Simulation summary

hydroxylated α-cristobalite SiO₂(101) (single silanols, 4.9 OH/nm²), N atom (in C6H18HfN3OZn; bonded to 2 C, Zn and Hf) of the adsorbed product of the step Zn-O-H* + Hf(NMe2)4 → Zn-O-Hf(NMe2)3* + HNMe2 (earlier: ZnMe2 binds at O-H and loses Me as CH4, then H2O replaces the grafted group's Me with OH, releasing CH4), surface coverage 0.61 nm⁻²
functional: r2SCAN ΔSCF on r2SCAN+rVV10 geometries
remark: not checked against measurements; the product may have lower forms
shift of the nitrogen 1s binding energy from that of nitrogen bonded to 2 C and one Hf in tetrakis(dimethylamino)hafnium vapour: 1.34 eV
initial-state (IS) shift of the N 1s core-electron binding energy from that of N attached to 2 C and Hf in gaseous Hf[N(CH₃)₂]₄: 1.89 eV
core-hole screening contribution to the N 1s core-level shift with respect to N bound to 2 C and Hf in gas-phase TDMAH: -0.55 eV

beta-Si₃N₄ in P6₃/m, #176, Vac_N–O_N, charge 0, on the N site with 3 Si at 1.73 Å and the N site with 3 Si at 1.73 to 1.74 Å, atom: N with 3 Si at 1.71 to 1.72 Å, 3.1 Å from the defect
functional: PBEsol ΔSCF on r2SCAN geometries
remark: such values missed their lab check
N 1s binding energy shift with respect to the corresponding site in the pristine bulk: -0.54 eV
N 1s binding energy minus its site-averaged value in the defect-free lattice: -0.44 eV